DFT results

Sn3SSe5 (space group Cm), 2D form, 1 ML by PBE+D3(BJ) (remark: doubtful) -> mean electron mass 0.33 m_e
Li2Ga2TeSe3 (space group Fmm2) by PBEsol (remark: doubtful) -> mean electron mass 0.15 m_e
Sb2STe2 (space group R3m) by r2SCAN+rVV10 -> mean electron mass 0.11 m_e
ScAlO3 (space group R3c) by PBEsol (remark: doubtful) -> mean electron mass 2.75 m_e
K3S2O (space group P3) by PBE -> mean electron mass 0.49 m_e
LiAuI4 (space group P21/c), sheet, 2 layers by PBE+D3(BJ) (remark: doubtful) -> mean electron mass 1.55 m_e
SnSi2Ge3 (space group I-4m2) by RPBE -> mean electron mass 0.15 m_e
Na2BiSbO4 (space group C2) by PBE -> mean electron mass 0.44 m_e
MgZnSi2O6 (space group R3) by r2SCAN -> mean electron mass 0.40 m_e
CdZnSn2O6 (space group R3) by PBEsol -> mean electron mass 0.18 m_e
PbSi3C4 (space group P3m1) by GLLB-SC -> mean electron mass 0.36 m_e
Ge3Sn3N8 (space group Pm) by PBE -> mean electron mass 0.14 m_e
Hf3S5Se (space group Cm) by rVV10 (remark: doubtful) -> mean electron mass 0.54 m_e
AlP3O9 (space group Cc) by mBJ -> mean electron mass 0.68 m_e
PbCdHgSeTe2 (space group Cm) by LAK -> mean electron mass 0.27 m_e
MoW3Se2Te6 (space group Pmm2) by rev-vdW-DF2 -> mean electron mass 0.53 m_e
W2SSe3 (space group Pmc21) by r2SCAN+D3(BJ) (remark: doubtful) -> mean electron mass 0.69 m_e
Ti3SnSi4S16 (space group I-4m2) by PBE+D3(BJ) -> mean electron mass 0.59 m_e
CdZn3O4 (space group Amm2) by PBE+U -> mean electron mass 0.18 m_e
CuI (space group P3m1), 2D form, thickness of 3 layers by PBE+D3(BJ) -> mean electron mass 0.28 m_e
Cs2TeSe2 (space group Cmc21) by PBE -> mean electron mass 0.53 m_e
CdHgZn2S4 (space group P3m1) by r2SCAN -> mean electron mass 0.15 m_e
ScGe2SbS5 (space group P3m1), 2D form, 1 ML by rVV10 -> mean electron mass 3.08 m_e
K6NbSbSe8 (space group R3) by PBE -> mean electron mass 0.53 m_e
ZnCdGeSiO6 (space group R3) by PBEsol -> mean electron mass 0.25 m_e
InAlO3 (space group R32) by PBE -> mean electron mass 0.25 m_e
NaLi5Cl4Br2 (space group C2/m) by LDA -> mean electron mass 0.37 m_e
HfSSe (space group C2/m), 2D form, thickness of 3 layers by LDA -> mean electron mass 0.39 m_e
Ga8Se5S3, 2D form by r2SCAN -> mean electron mass 0.27 m_e
Na3LiH4 (space group Pm-3m) by PBEsol -> mean electron mass 0.64 m_e
WMoSe4 (space group Pmma), 2D form, thickness of 2 layers by GLLB-SC (remark: doubtful) -> mean electron mass 0.71 m_e
InAlS3 (space group Cm), 2D form, thickness of 2 layers by PBE+D3 (remark: doubtful) -> mean electron mass 0.43 m_e